Calculated properties

Compound & Space group & Case & Method & Remark & Electron affinity [eV] \\
\hline
Ga$_{6}$Se$_{3}$Te$_{2}$S & - & nanosheet & SCAN & doubtful & 3.7 \\
2H-Si$_{0.5}$Ge$_{0.5}$ (10-10) surface & - & 16.9 Å thick hydrogen-passivated film & HSE06@PBE & doubtful: the k-mesh, or the interpolation on it, may be too coarse & 3.3 \\
ordered CdS$_{0.5}$Se$_{0.5}$ (11-20) surface & P3m1 & slab thickness = 6.4 Å & PBEsol+D3(BJ) & - & 4.2 \\
GeAsSe & - & nanosheet & DFT-PBEsol & - & 3.8 \\